r²SCAN gives yttrium copper hafnium sulfide (YCuHfS4) in Imma, #74 a shear modulus of 36.0 GPa, a Young's modulus of 92.9 GPa, a Poisson ratio of 0.29, a density of 5.06 g/cm³, a hydrostatic bulk modulus of 74.2 GPa and a universal anisotropy index of 0.23. r²SCAN gives the Sc-In-Bi compound Sc6InBi in P4/mmm, #123 an interband ε2 (3 eV) of 11 and an interband ε2 (5 eV) of 7.5. r²SCAN predicts that the Mg-Ir-Al compound Mg16IrAl12 in R3m, #160 has a states at the Fermi level per eV per atom of its element (Ir 5d) of 0.42 and a states at the Fermi level per eV per atom of its element (Al 3p) of 0.29. r2SCAN+rVV10 gives cesium dysprosium cadmium selenide (CsDyCdSe3) in Cmcm, #63 a bulk modulus of 28 GPa.